When interstitial H (charge -1) in InGaZnO$_{4}$ (amorphous, low density, 5.53 g/cm³) is calculated with r²SCAN (remark: not checked against measurements; a learned potential made the glass; without the cell's charged background, about 0.2 eV higher per unit of positive charge; with the core hole its sign may differ; some sites include a lasting rearrangement of the glass; most sites probably have a lower form), the initial-state O 1s binding energy shift (averaged over O atoms within 4 Å of the defect, relative to the same atoms in the defect-free structure, mean of 32 sites) is -0.17 eV, the initial-state chemical shift of the O 1s binding energy (average for neighbouring O atoms up to 4 Å from the defect, relative to their own defect-free values, lower end of the range over 32 sites) is -0.27 eV and the initial-state O 1s core-level shift (CLS) in binding energy, averaged over O within a 4 Å radius of the defect versus the same atoms in the pristine host, highest among 32 defect sites is 0.04 eV.

We ran r²SCAN on W diffusion by exchange with a vacancy in purple plague (space group Fm$\bar{3}$m) (on Al's site, paired with a vacancy of Al) (remark: this method missed its lab check) and found that its extrinsic diffusion activation energy (fixed vacancy concentration) is 1.41 eV.